Simulation summary

- C$_{2}$H$_{10}$Ce$_{2}$F$_{10}$N$_{2}$ (C2/c, No. 15): r²SCAN+rVV10 shifted to the HSE06 gap long-wavelength limit of the optical refractive index n$_{∞}$ 1.68, ion-clamped dielectric constant 2.82, real refractive index (589 nm) 1.72, optical anisotropy Δn in the long-wavelength limit 0.021, birefringence at 589 nm 0.025, Abbe's number 22
- Ac$_{2}$PrRb$_{3}$S$_{6}$ (C2/m, No. 12): r²SCAN+rVV10 (remark: 4f levels left out) energy above the ground-state hull 5 meV/atom, density ρ 4.58 g/cm^3, heat of formation with spin-orbit effects included -2.144 eV atom⁻¹
- CoIr$_{12}$Mn$_{3}$ (P4/mmm, No. 123): r2SCAN occupation n_3d per Mn atom 5.6, occupied Mn 3d band center relative to the Fermi level -2.90 eV, occupation n_3d per Co atom 7.6, occupied Co 3d band center relative to the Fermi level -2.68 eV, occupation n_5d per Ir atom 7.9, occupied Ir 5d band center relative to the Fermi level -3.56 eV
- V3Ir5 (Amm2): r2SCAN bulk modulus B$_{0}$ 312 GPa